{"formula": "tetragonal ZnMnCr2", "sg": "P4mm", "xc": "r2SCAN", "volume [Å³/atom]": 14.1}
{"formula": "monoclinic VCsOCl4", "sg": "C2", "xc": "r2SCAN+rVV10", "mean Bader charge (Cs) [e]": 0.89, "mean Bader charge (V) [e]": 2.06, "mean Bader charge (O) [e]": -0.71, "mean Bader charge (Cl) [e]": -0.56}